Simulation summary

| Formula | Case | Theory | Remark | Result |
|---|---|---|---|---|
| C on Si's site near the interface of SiO2 on Si(001) (model 3) | 1.4 Å deep in the a-SiO2 layer measured from interface 2, bonded to 4 O | DFT-HSE06 | one site in one model; one charge is only metastable; this method missed its lab check; includes rebonding | vertical transition level relative to the Si valence band maximum, q = -1 → 0 0.22 eV; E_relax after vertical transition (-1 → 0) 2.45 eV; mass-weighted distortion ΔQ (0/-1) 14.5 amu^½ Å |
| Si monovacancy near the interface between Si2N2O and Si(001) | 2.1 Å into the Si from interface 2, at a site bonded to 4 Si | DFT-HSE06 | one site in one model; one charge is only metastable; this method missed its lab check | vertical transition level relative to the Si valence band maximum, q = 0 → -1 1.34 eV; E_relax after vertical transition (0 → -1) 0.20 eV; vertical transition level relative to the Si valence band maximum, q = -1 → 0 0.86 eV; E_relax after vertical transition (-1 → 0) 0.28 eV; mass-weighted distortion ΔQ (0/-1) 2.9 amu^½ Å |
| interstitial H atom near the interface of a HfO2 layer on Si(001) | 0.8 Å into the amorphous HfO2 from interface 2, the lower (001) face of Si against HfO2, bonded to 1 O at charge +1, bonded to 2 Hf at charge -1 | DFT-HSE06 | one site in one model; one charge is only metastable; its rebonding leaves an atom further out short of a bond; its depth differs with its charge; this method missed its lab check; includes rebonding | vertical transition level relative to the Si valence band maximum, q = 0 → -1 0.95 eV; E_relax after vertical transition (0 → -1) 1.31 eV; mass-weighted distortion ΔQ (0/-1) 26.0 amu^½ Å |
| Hf on Si's site near the interface of Hf0.5Zr0.5O2/SiO2 on Si(001) | amorphous Hf0.5Zr0.5O2 side of the first SiO2/Hf0.5Zr0.5O2 boundary, interface 2, depth 0.1 Å, site coordinated to 4 O | DFT-HSE06 | one site in one model; one charge is only metastable; not converged with the cell's size; this method missed its lab check; includes rebonding | vertical transition level relative to the Si valence band maximum, q = -1 → 0 -0.01 eV; E_relax after vertical transition (-1 → 0) 2.27 eV; mass-weighted distortion ΔQ (0/-1) 21.8 amu^½ Å |
| interstitial O atom near the interface of an Al2O3 layer on Si(001) | 0.6 Å into the Si from interface 2, the lower (001) face of Si against Al2O3, bonded to 2 Si at charge 0, bonded to 2 Al at charge -2 | DFT-HSE06 | one site in one model; a metastable level; not converged with the cell's size; its depth differs with its charge; this method missed its lab check; includes rebonding | vertical transition level relative to the Si valence band maximum, q = -1 → -2 1.08 eV; E_relax after vertical transition (-1 → -2) 0.51 eV; mass-weighted distortion ΔQ (-1/-2) 13.6 amu^½ Å |
| interstitial H atom near the interface of a HfSiO4 layer on Si(001) | in amorphous HfSiO4, 0.2 Å from interface 1 (HfSiO4 on the top Si(001) surface), bonded to 1 Si for q = +1 and 1 Si for q = -1 | DFT-HSE06 | one site in one model; one charge is only metastable; its rebonding leaves an atom further out short of a bond; not converged with the cell's size; this method missed its lab check; includes rebonding | vertical transition level relative to the Si valence band maximum, q = 0 → +1 0.00 eV; E_relax after vertical transition (0 → +1) 2.02 eV; mass-weighted distortion ΔQ (+1/0) 16.3 amu^½ Å |